First-principles data

## NH2- and NH-covered beta-phase Si3N4(0001) (6.0 and 6.0 per nm², respectively), N atom (in C6H18N3Zr; bonded to 2 H and Zr; accepting an H bond from N) of the adsorbed product of the step N-Zr(NEtMe)3* + NH3 → N-Zr(NH2)(NEtMe)2* + HNEtMe (earlier: Zr(NEtMe)4 binds at N-H and loses NEtMe as HNEtMe), coverage 0.67 per nm²
HSE06 ΔSCF on r2SCAN+rVV10 geometries results
remark: its lab check passed, but had no case like this; the product may have lower forms
N 1s binding energy (referenced to the vacuum level of the adsorbate-free surface, calibrated to one measured line): 401.12 eV
N 1s CLS relative to the substrate component: 0.69 eV

## bare GaN(10-10), N atom (bonded to 2 C and Ti, and to Ga of the surface; one of 2 alike) of intact adsorbed Ti(NMe2)4, coverage 1.01 per nm²
PBEsol ΔSCF on r2SCAN+rVV10 geometries results
remark: its lab check passed, but had no case like this; partly dissociated, with a bond stretched by over 18%
N 1s binding energy (referenced to the vacuum level of the adsorbate-free surface, calibrated to one measured line): 403.69 eV
N 1s CLS relative to the substrate component: 1.61 eV

## hydroxylated monoclinic HfO2(001), with 7.6 bridging OH per nm², N atom (in C11H24HfN3; bonded to 2 C and Hf, and to Hf of the surface) of reacted HfCp(NMe2)3 (turned into C11H24HfN3 (with H from the slab, on Hf and O)), coverage 0.95 per nm²
HSE06 ΔSCF on r2SCAN+rVV10 geometries results
remark: its lab check passed, but had no case like this; other products may be lower
N 1s binding energy (referenced to the vacuum level of the adsorbate-free surface, calibrated to one measured line): 403.46 eV

## bare TiN(100), N atom (in C4H10N; bonded to 2 C, and to Ti of the surface) of the adsorbed product of the step Ta(NtBu)(NEt2)3 → Ta(NtBu)(NEt2)2* + NEt2*, coverage 0.86 per nm²
PBEsol ΔSCF on r2SCAN+rVV10 geometries results
remark: its lab check passed, but had no case like this; the product may have lower forms; the hole is probably overscreened in this small cell
BE(N 1s) relative to the Fermi edge with single-line experimental calibration: 397.94 eV
N 1s CLS relative to the substrate component: 0.50 eV